First-principles data

PET-OMAD-S (machine-learned potential) run on Bi2CdS4 (I-42d) finished: Hill-averaged shear modulus GH = 19.88 GPa, modulus of elasticity (Hill average) = 52.63 GPa, stiffness matrix element C11 = 89.36 GPa, stiffness matrix element C12 = 28.77 GPa, stiffness matrix element C13 = 37.32 GPa, stiffness matrix element C33 = 64.38 GPa
PET-OMat-S (machine-learned potential) run on Co₆ZrSiGe₅ (#187) finished: Hill-averaged shear modulus GH = 93.82 GPa, modulus of elasticity (Hill average) = 238.2 GPa, stiffness matrix element C11 = 291.1 GPa, stiffness matrix element C12 = 97.18 GPa, stiffness matrix element C13 = 91.91 GPa, stiffness matrix element C33 = 427.5 GPa
PET-OMat-S (machine-learned potential) run on Sn₂Si₂CGe₃ (#38) finished: Hill-averaged shear modulus GH = 27.60 GPa, modulus of elasticity (Hill average) = 72.28 GPa
AM05 run on Sn₂GeS₃ (#164) finished: Hill-averaged shear modulus GH = 37.44 GPa, modulus of elasticity (Hill average) = 93.42 GPa, stiffness matrix element C11 = 108.5 GPa, stiffness matrix element C12 = 28.00 GPa, stiffness matrix element C13 = 47.19 GPa, stiffness matrix element C33 = 93.66 GPa
PET-OMat-S (machine-learned potential) run on Ti-Nb-Al compound Ti₂NbAl₅ (#25) finished: Hill-averaged shear modulus GH = 72.47 GPa, modulus of elasticity (Hill average) = 180.0 GPa
DFT (PBE) run on GaPO4 (I-4) finished: Hill-averaged shear modulus GH = 19.85 GPa, modulus of elasticity (Hill average) = 47.63 GPa, stiffness matrix element C11 = 58.70 GPa, stiffness matrix element C12 = -7.74 GPa, stiffness matrix element C13 = 22.59 GPa
SevenNet-l3i5 (machine-learned potential) run on silver lanthanum titanium oxide (AgLaTiO₄) (#107) finished: Hill-averaged shear modulus GH = 36.25 GPa, modulus of elasticity (Hill average) = 99.66 GPa, stiffness matrix element C11 = 218.2 GPa, stiffness matrix element C12 = 72.31 GPa, stiffness matrix element C13 = 115.7 GPa, stiffness matrix element C33 = 152.0 GPa
PET-MAD-S 1.6 (machine-learned potential) run on ordered CdS₀.₇₅Te₀.₂₅ (#156) finished: Hill-averaged shear modulus GH = 15.55 GPa, modulus of elasticity (Hill average) = 42.52 GPa, stiffness matrix element C11 = 75.41 GPa, stiffness matrix element C12 = 44.97 GPa, stiffness matrix element C13 = 39.18 GPa, stiffness matrix element C33 = 82.06 GPa
MACE-MPA-0 (machine-learned potential) run on In₂AlP₂As (#156) finished: Hill-averaged shear modulus GH = 27.94 GPa, modulus of elasticity (Hill average) = 73.74 GPa, stiffness matrix element C11 = 116.8 GPa, stiffness matrix element C12 = 49.84 GPa, stiffness matrix element C13 = 38.46 GPa, stiffness matrix element C33 = 125.4 GPa
GFN1-xTB (tight binding) run on indium nitride (InN) (#187) (remark: doubtful: the cell is unstable against strain in DFT) finished: Hill-averaged shear modulus GH = 23.19 GPa, modulus of elasticity (Hill average) = 64.81 GPa, ν (Hill average) = 0.398
PET-OMat-S (machine-learned potential) run on vanadium iron germanide (VFeGe) (#189) finished: Hill-averaged shear modulus GH = 78.48 GPa, modulus of elasticity (Hill average) = 201.9 GPa, stiffness matrix element C11 = 249.7 GPa, stiffness matrix element C12 = 98.94 GPa, stiffness matrix element C13 = 127.2 GPa, stiffness matrix element C33 = 211.7 GPa
Tersoff (force field) run on wurtzite SiGe (P63mc) finished: Hill-averaged shear modulus GH = 56.95 GPa, modulus of elasticity (Hill average) = 140.1 GPa, relative total energy (Cm phase taken as zero) = 0.32 meV atom⁻¹
MACE-MPA-0 (machine-learned potential) run on Ti₄Al₂CO (#164) finished: Hill-averaged shear modulus GH = 90.39 GPa, modulus of elasticity (Hill average) = 227.3 GPa, stiffness matrix element C11 = 250.2 GPa, stiffness matrix element C12 = 95.04 GPa, stiffness matrix element C13 = 106.0 GPa, stiffness matrix element C33 = 298.0 GPa
PET-OMat-S (machine-learned potential) run on W-Mo-Ru-Co compound WMoRuCo (#47) finished: Hill-averaged shear modulus GH = 102.5 GPa, modulus of elasticity (Hill average) = 272.2 GPa, ν (Hill average) = 0.328, polycrystalline P-wave velocity = 5.543 km s⁻¹, isotropic aggregate VS = 2.803 km s⁻¹, Debye temperature derived from elastic moduli = 388.1 K
DFT (PBE) run on ordered Sn₀.₅Ge₀.₅C₇ (#111) finished: Hill-averaged shear modulus GH = 248.6 GPa, modulus of elasticity (Hill average) = 580.5 GPa, stiffness matrix element C11 = 586.6 GPa, stiffness matrix element C12 = 141.0 GPa, stiffness matrix element C13 = 144.6 GPa
PET-OMat-S (machine-learned potential) run on tungsten titanium silicide (WTiSi₂) (#26) finished: Hill-averaged shear modulus GH = 91.30 GPa, modulus of elasticity (Hill average) = 235.7 GPa